Computed values

crystal & space group & theory & remark & ΔH$_{mix}$ relative to LaFAt$_2$ (R3m) and YFAt$_2$ (R3m) [meV atom⁻¹] \\
\hline
La$_2$YF$_3$At$_6$ & Cm, monoclinic & HISS & doubtful: it includes the strain energy of another functional's geometry & 4.050 \\